Simulation summary

When HgZn4S5 (11-23) (R3m) is calculated with r2SCAN+rVV10, the surface energy per unit area is 0.65 J/m2.

When MgHgGe2P4 (110) (I-4) is calculated with r2SCAN+rVV10, the surface energy per unit area is 0.86 J/m2.

When Th2CI3 (10-1) (C2/m) is calculated with r2SCAN, the surface energy per unit area is 0.06 J/m2.

When SrIn2Bi2 (0001) (P6_3/mmc) is calculated with r2SCAN+rVV10, the surface energy per unit area is 0.63 J/m2.

When Zr3Rh5 (113) (Cmcm) is calculated with r2SCAN, the surface energy per unit area is 2.09 J/m2.

We ran r2SCAN on Mg2BN2Br (11-1) (C2/c) and found that its surface energy per unit area is 0.64 J/m2.

When the (11-20) surface of Nb3Mo3SnGe (R3) is calculated with r2SCAN, the surface energy per unit area is 2.39 J/m2.

When the (0001) surface of Mg2PtGa (P63/mmc) is calculated with r2SCAN, the surface energy per unit area is 0.87 J/m2.